Simulation summary

We ran r2SCAN on Na4HoNp3N8 (C2/m) and found that its volume per atom is 14.5 Å³ per atom. We ran r2SCAN+rVV10 on CsKS (Pnma) and found that its mean atoms-in-molecules (AIM) basin volume for Cs is 39.1 Å³, its mean atoms-in-molecules (AIM) basin volume for K is 21.4 Å³ and its mean atoms-in-molecules (AIM) basin volume for S is 41.5 Å³. We ran r2SCAN on intermetallic NbAu₈Al₂ (C2/m) and found that its average partial charge on niobium by Bader partitioning is 1.23 e, its average partial charge on gold by Bader partitioning is -0.61 e and its average partial charge on aluminum by Bader partitioning is 1.82 e. We ran r2SCAN on the americium ruthenium oxide Am₂Ru₂O₇ (Fd3̄m) and found that its net magnetic moment μ is 0.91 μB per atom. When intermetallic Sc₄Pd₂CuAu (R3̄m) is calculated with r2SCAN, the reflectance at 450 nm is 24 %, the reflectance at 550 nm is 37 %, the reflectance at 633 nm is 57 % and the reflectance at 650 nm is 60 %. We ran r2SCAN shifted to the HSE06 gap + spin-orbit coupling on GaBi₃Sb₂O₁₁ (Pc) and found that its direct optical absorption onset E_onset at 1 μm⁻¹ is 3.99 eV, its computed absorption onset relative to the band gap is 0.08 eV, its direct optical absorption onset E_onset at 10 μm⁻¹ is 4.44 eV, its absorption coefficient at 589 nm from direct transitions is 0.00 per μm and its ideal PCE at 0.5 μm absorber thickness (direct transitions only) is 0.0 %. We ran r2SCAN on intermetallic PrMg₂Cu₉ (P6₃/mmc) and found that its praseodymium 5d density of states at the Fermi energy per eV per praseodymium atom is 0.98 and its copper 3d density of states at the Fermi energy per eV per copper atom is 0.10. When Cu2CoB2O6 (P21/c) is calculated with r2SCAN+U, the avg. spin mag. moment per Co (own + induced) is 3 Bohr magnetons. We ran r2SCAN on BaSeO₄ (barium selenate) (P2₁/c) and found that its elastic constant C11 is 113 GPa, its elastic constant C12 is 29.5 GPa, its elastic constant C13 is 26.7 GPa, its elastic constant C22 is 98.4 GPa, its elastic constant C23 is 32.0 GPa and its elastic constant C33 is 91.2 GPa. When intermetallic YSc₂Zn₂ (Cmcm) is calculated with r2SCAN, the net magnetic moment μ is 0.00 μB per atom. When intermetallic RhIr₂Pt (Pmm2) is calculated with r2SCAN, the rhodium 4d density of states at the Fermi energy per eV per rhodium atom is 1.12, the iridium 5d density of states at the Fermi energy per eV per iridium atom is 0.95 and the platinum 5d density of states at the Fermi energy per eV per platinum atom is 0.76. We ran r2SCAN on SrIn6Sn2 (P4/mmm) and found that its strontium 4d density of states at the Fermi energy per eV per strontium atom is 0.28, its indium 5s density of states at the Fermi energy per eV per indium atom is 0.13, its indium 5p density of states at the Fermi energy per eV per indium atom is 0.26, its tin 5s density of states at the Fermi energy per eV per tin atom is 0.057 and its tin 5p density of states at the Fermi energy per eV per tin atom is 0.44. When Sc4Al3 (P6/mmm) is calculated with r2SCAN (remark: metallic, and in good metals electrons carry most of the heat), the κe (Wiedemann–Franz, 300 K) is 16 W m-1 K-1, the ratio of bulk to shear moduli (K/G) is 1.61, the P-wave velocity VP is 6.75 km/s, the transverse wave speed cT is 3.94 km/s, the Debye-averaged speed of sound is 4.37 km/s, the Debye characteristic temperature is 477 K and the amorphous limit of the lattice thermal conductivity is 1.1 W m-1 K-1. When the potassium magnesium iridium hydride KMgIrH₆ (P312) is calculated with r2SCAN, the bulk modulus K is 34 GPa. When Ba8In6O17 (C2/m) is calculated with r2SCAN + spin-orbit coupling, the spin splitting of the valence band is 0.00 meV, the linear-in-k valence-band spin-splitting parameter is 0.00 eV Å, the spin-splitting energy ΔE (CB) is 0.00 meV and the spin-splitting strength α in the conduction band is 0.00 eV Å. When the bismuth indium aluminum sulfide BiInAl₂S₆ (C2/c) is calculated with r2SCAN, the volume per atom is 23.1 Å³ per atom. We ran r2SCAN on the zirconium indium tin nitride Zr₄InSnN₂ (P6̄m2) (remark: metallic, and in good metals electrons carry most of the heat) and found that its κe (Wiedemann–Franz, 300 K) is 24 W m-1 K-1, its ratio of bulk to shear moduli (K/G) is 1.78, its P-wave velocity VP is 5.83 km/s, its transverse wave speed cT is 3.30 km/s, its Debye-averaged speed of sound is 3.67 km/s, its Debye characteristic temperature is 422 K and its amorphous limit of the lattice thermal conductivity is 1.0 W m-1 K-1. We ran r2SCAN+U on CaCoF4 (I41/a) and found that its EFG tensor eigenvalue Vzz for Ca is -0.29 ×10²¹ V/m², its Ca quadrupolar asymmetry parameter ηQ is 0.00, its abs(CQ) for Ca is 0.285 MHz, its maximum calcium nuclear quadrupole resonance (NQR) frequency is 0.061 MHz, its EFG tensor eigenvalue Vzz for Co is 2.07 ×10²¹ V/m² and its Co quadrupolar asymmetry parameter ηQ is 0.00. When intermetallic BaAu₃Ga (I4mm) is calculated with r2SCAN, the unscreened free-carrier plasma energy ħω_p is 4.11 eV, the lowest unscreened intraband plasma energy over electric-field directions is 3.39 eV, the lowest plasmon excitation energy is 9.70 eV, the solar absorptance of an opaque sample is 38 %, the visible light transmittance of a 10 nm film is 24 % and the hyperbolic spectral bandwidth Δ(ħω) is 0.00 eV. We ran r2SCAN on intermetallic Hf₃Mn₂Co₇ (R3̄m) and found that its plasma energy ħω_p is 2.85 eV, its vF,rms is 2.27 ×10⁵ m/s, its ρ·λ is 16.9 ×10⁻¹⁶ Ω m², its minimum plasma energy ħω_p is 2.76 eV, its maximum plasma frequency is 2.90 eV and its ρλ product along the best axis is 16.2 ×10⁻¹⁶ Ω m². When La2Ir4Sn3Sb (P-4m2) is calculated with r2SCAN, the imaginary part of the interband dielectric function at 3 eV is 11 and the imaginary part of the interband dielectric function at 5 eV is 8.2. When intermetallic ZrTa₄Mn₅ (P4/mmm) is calculated with r2SCAN, the CIE 1976 lightness is 81, the a* (CIELAB colour) is 0.00, the CIELAB b* (+ yellow, − blue) is -2 and the CIELAB chroma C* is 2. We ran r2SCAN+rVV10 on the indium telluride In₃Te (P6₃/mmc) and found that its computed band gap including spin-orbit coupling is 0.00 eV. We ran r2SCAN on Ca4TiSn3Si4O20 (P-1) and found that its hole effective mass at 6° from the normal to the bc plane is 2.2 m0, its hole mass along an axis tilted 7° from [011] is 8.3 m0 and its hole mass along an axis tilted 5° from [011̄] is 26 m0.